When Cd₇HgTe₈ [#216] is calculated with AMSET without the carriers' screening of phonons (r2SCAN's bands fitted to HSE06's, with spin-orbit coupling), the share of polar phonons in the pure crystal's scattering of holes at 600 K is 93 %, the ratio of the best axis's peak power factor with holes at 600 K by AMSET to the worst axis's at that doping is 1.0, the peak power factor with holes at 600 K by AMSET along the best axis is 10.5 μW/(cm K²), the conductivity with 10¹⁹ holes per cm³ at 600 K by AMSET is 32 S/cm and the mobility with 10¹⁹ holes per cm³ at 600 K by AMSET is 20 cm²/(V s).
When orthorhombic tin tungstate is calculated with AMSET without the carriers' screening of phonons (r2SCAN's bands fitted to HSE06's, with spin-orbit coupling), the share of polar phonons in the pure crystal's scattering of holes at 600 K is 87 %, the ratio of the best axis's peak power factor with holes at 600 K by AMSET to the worst axis's at that doping is 2.4, the peak power factor with holes at 600 K by AMSET along the best axis is 5.1 μW/(cm K²), the conductivity with 10¹⁹ holes per cm³ at 600 K by AMSET is 1 S/cm and the mobility with 10¹⁹ holes per cm³ at 600 K by AMSET is 1 cm²/(V s).
We ran AMSET without the carriers' screening of phonons (r2SCAN's bands fitted to HSE06's, with spin-orbit coupling) on AgCuO₂ [#88] (temperature: 600, bands: hse06, carriers: holes, doping: 19) and found that its share of polar phonons in the pure crystal's scattering of holes at 600 K is 72 %, its rate at which polar phonons scatter holes in the pure crystal at 600 K is 53.7 per ps and its Seebeck coefficient with 10¹⁹ holes per cm³ at 600 K by AMSET is 591 μV/K.
When AgCuSiTe₃ [#9] (temperature: 600, bands: hse06, carriers: holes, doping: 19) is calculated with AMSET without the carriers' screening of phonons (r2SCAN's bands fitted to HSE06's, with spin-orbit coupling), the share of polar phonons in the pure crystal's scattering of holes at 600 K is 88 %, the rate at which polar phonons scatter holes in the pure crystal at 600 K is 27.9 per ps and the Seebeck coefficient with 10¹⁹ holes per cm³ at 600 K by AMSET is 298 μV/K.
When GeTe₃Tl₃ [#148] (temperature: 600, bands: hse06, carriers: holes, doping: 19) is calculated with AMSET without the carriers' screening of phonons (r2SCAN's bands fitted to HSE06's, with spin-orbit coupling), the share of polar phonons in the pure crystal's scattering of holes at 600 K is 82 %, the rate at which polar phonons scatter holes in the pure crystal at 600 K is 269.2 per ps, the conductivity with 10¹⁹ holes per cm³ at 600 K by AMSET is 6 S/cm and the Seebeck coefficient with 10¹⁹ holes per cm³ at 600 K by AMSET is 493 μV/K.
We ran AMSET without the carriers' screening of phonons (r2SCAN's bands fitted to HSE06's, with spin-orbit coupling) on CdIn6As4Se4 [F-43m] (temperature: 600, bands: hse06, carriers: holes, doping: 19) and found that its share of polar phonons in the pure crystal's scattering of holes at 600 K is 88 %, its rate at which polar phonons scatter holes in the pure crystal at 600 K is 76.9 per ps, its conductivity with 10¹⁹ holes per cm³ at 600 K by AMSET is 46 S/cm and its Seebeck coefficient with 10¹⁹ holes per cm³ at 600 K by AMSET is 362 μV/K.
We ran AMSET without the carriers' screening of phonons (r2SCAN's bands fitted to HSE06's, with spin-orbit coupling) on NaAgIn2Se4 [R-3m] (temperature: 600, bands: hse06, carriers: holes, doping: 19) and found that its share of polar phonons in the pure crystal's scattering of holes at 600 K is 84 %, its rate at which polar phonons scatter holes in the pure crystal at 600 K is 281.1 per ps and its Seebeck coefficient with 10¹⁹ holes per cm³ at 600 K by AMSET is 487 μV/K.
When Ag2ZnSnS4 [I-42m] is calculated with AMSET without the carriers' screening of phonons (r2SCAN's bands fitted to HSE06's, with spin-orbit coupling), the share of polar phonons in the pure crystal's scattering of holes at 600 K is 90 %, the ratio of the best axis's peak power factor with holes at 600 K by AMSET to the worst axis's at that doping is 1.3, the peak power factor with holes at 600 K by AMSET along the best axis is 10.3 μW/(cm K²), the conductivity with 10¹⁹ holes per cm³ at 600 K by AMSET is 13 S/cm and the mobility with 10¹⁹ holes per cm³ at 600 K by AMSET is 8 cm²/(V s).